Within r2SCAN+rVV10, Cs4YNp3S8 (R-3m) is found to have an abs(m_spin) on Np (SOC) of 3.52 μ_B and a total spin magnetic moment with spin-orbit coupling of 11.62 μB per formula unit.
CsCo2PuBr8 (R-3) was studied in r2SCAN+U, where its abs(m_spin) on Co (SOC) equals 2.58 μ_B, its abs(m_spin) on Pu (SOC) equals 4.59 μ_B and its total spin magnetic moment with spin-orbit coupling equals 1.16 μB per formula unit.
CeBePuN3 (P21/m) was studied in r2SCAN, where its abs(m_spin) on Ce (SOC) equals 0.64 μ_B, its abs(m_spin) on Pu (SOC) equals 3.59 μ_B and its total spin magnetic moment with spin-orbit coupling equals 4.79 μB per formula unit.
Within r2SCAN, CrNi3Pt12 (P4/mmm) is found to have an abs(m_spin) on Cr (SOC) of 3.12 μ_B and an abs(m_spin) on Ni (SOC) of 1.03 μ_B.
Within r2SCAN+U, iron-iodine boracite (Fe3B7O13I) (F-43c) is found to have an abs(m_spin) on Fe (SOC) of 3.45 μ_B.
Within r2SCAN+U+rVV10, Tl3InCr2Cl9 (P-3m1) is found to have an abs(m_spin) on Cr (SOC) of 3.60 μ_B.
USnTe (P4/nmm) was studied in r2SCAN+rVV10, where its abs(m_spin) on U (SOC) equals 2.30 μ_B.
BaCuAmO2(BO3) (P4bm) was studied in r2SCAN, where its abs(m_spin) on Cu (SOC) equals 0.42 μ_B and its abs(m_spin) on Am (SOC) equals 5.29 μ_B.
Within r2SCAN, Fe2Pt9Ga (P4/mmm) is found to have an abs(m_spin) on Fe (SOC) of 3.61 μ_B.
Within r2SCAN+U, Fr2CoO3 (Cmcm) is found to have an abs(m_spin) on Co (SOC) of 2.84 μ_B.
PbGa2UBr8 (P2/m) was studied in r2SCAN+U, where its abs(m_spin) on U (SOC) equals 1.86 μ_B and its total spin magnetic moment with spin-orbit coupling equals 1.91 μB per formula unit.
pyrite-type cobalt ditelluride was studied in r2SCAN, where its abs(m_spin) on Co (SOC) equals 1.13 μ_B and its total spin magnetic moment with spin-orbit coupling equals 0.97 μB per formula unit.
NiPd4Au3 (I4/mmm) was studied in r2SCAN, where its abs(m_spin) on Ni (SOC) equals 1.24 μ_B, its abs(m_spin) on Pd (SOC) equals 0.15 μ_B and its total spin magnetic moment with spin-orbit coupling equals 1.82 μB per formula unit.
MnPd4Pt4 (I4/mmm) was studied in r2SCAN, where its abs(m_spin) on Mn (SOC) equals 4.05 μ_B, its abs(m_spin) on Pd (SOC) equals 0.24 μ_B, its abs(m_spin) on Pt (SOC) equals 0.22 μ_B and its total spin magnetic moment with spin-orbit coupling equals 5.87 μB per formula unit.
TlPuO3(SeO3) (P1) was studied in r2SCAN, where its abs(m_spin) on Pu (SOC) equals 0.92 μ_B and its total spin magnetic moment with spin-orbit coupling equals 0.95 μB per formula unit.
Within r2SCAN, Cs2Pu3O8(TeO3)2 (P-1) is found to have an abs(m_spin) on Pu (SOC) of 1.53 μ_B and a total spin magnetic moment with spin-orbit coupling of 1.88 μB per formula unit.
Na2CrHfS4 (P2/m) was studied in r2SCAN, where its abs(m_spin) on Cr (SOC) equals 3.38 μ_B.
FePd4Au (Pmmm) was studied in r2SCAN, where its abs(m_spin) on Fe (SOC) equals 3.51 μ_B and its total spin magnetic moment with spin-orbit coupling equals 4.24 μB per formula unit.
Within r2SCAN, MnRuRhSb (F-43m) is found to have an abs(m_spin) on Mn (SOC) of 3.92 μ_B, an abs(m_spin) on Ru (SOC) of 0.53 μ_B, an abs(m_spin) on Rh (SOC) of 0.53 μ_B and a total spin magnetic moment with spin-orbit coupling of 5.01 μB per formula unit.
CsRbWF6 (P-31c) was studied in r2SCAN+U, where its abs(m_spin) on W (SOC) equals 0.92 μ_B and its total spin magnetic moment with spin-orbit coupling equals 1.93 μB per formula unit.
LiCmPo2 (R-3m) was studied in r2SCAN+rVV10, where its magnitude of the Cm spin magnetic moment with spin-orbit coupling equals 6.71 μ_B.
PuMn2 (R-3m) was studied in r2SCAN, where its abs(m_spin) on Pu (SOC) equals 4.86 μ_B, its abs(m_spin) on Mn (SOC) equals 3.40 μ_B and its total spin magnetic moment with spin-orbit coupling equals 2.29 μB per formula unit.
Within r2SCAN+rVV10, Cs3CeSb2Te6 (C2/m) is found to have an abs(m_spin) on Ce (SOC) of 1.04 μ_B.
Mg2MnPd4Sb (R-3m) was studied in r2SCAN, where its abs(m_spin) on Mn (SOC) equals 4.25 μ_B.
Fe4Ni7Pt (P-1) was studied in r2SCAN, where its abs(m_spin) on Fe (SOC) equals 3.07 μ_B, its abs(m_spin) on Ni (SOC) equals 0.79 μ_B, its abs(m_spin) on Pt (SOC) equals 0.37 μ_B and its total spin magnetic moment with spin-orbit coupling equals 17.27 μB per formula unit.
Within r2SCAN+U, Sr2Pb2Cu2RuO8Cl (P4/mmm) is found to have an abs(m_spin) on Cu (SOC) of 0.62 μ_B and an abs(m_spin) on Ru (SOC) of 1.41 μ_B.
Hf3MnN (Cmcm) was studied in r2SCAN, where its abs(m_spin) on Mn (SOC) equals 3.45 μ_B.
LiCuUS4 (Imm2) was studied in r2SCAN, where its abs(m_spin) on Cu (SOC) equals 0.36 μ_B and its abs(m_spin) on U (SOC) equals 1.11 μ_B.
ZnPu2F8 (C2/m) was studied in r2SCAN+U, where its abs(m_spin) on Pu (SOC) equals 4.19 μ_B.
TiTa8W2 (C2/m) was studied in r2SCAN, where its abs(m_spin) on Ti (SOC) equals 0.39 μ_B.
Na2Ca2NpO6 (C2/m) was studied in r2SCAN, where its abs(m_spin) on Np (SOC) equals 0.94 μ_B and its total spin magnetic moment with spin-orbit coupling equals 0.95 μB per formula unit.
TlNpWO6 (C2/m) was studied in r2SCAN, where its abs(m_spin) on Np (SOC) equals 1.60 μ_B and its total spin magnetic moment with spin-orbit coupling equals 1.88 μB per formula unit.